Computed values

- a bilayer of α-In2Se3 (fourfold side up) on α-In2Se3 (fourfold side down) with its upper layer shifted 5/12 of the cell's long diagonal from AbBcA AcBbA stacking, at -4% biaxial strain, sites lettered from the bottom, anions in capitals, AbBcA BaCcB is at 1/3: r²SCAN+rVV10 (remark: not checked against measurements; a layer's own planes slip at some shifts, so it may keep its form only by symmetry) stacking energy with respect to AbBcA BaCcB 8.44 meV per unit cell, interlayer gap Δz between the interfacial atomic planes 3.195 Å, Δφ (electrostatic potential in vacuum, above minus below) 15.1 mV